formula  space group  functional  volume [Å³ per atom]
GeCSi6  Pm  GFN1-xTB (tight binding)  19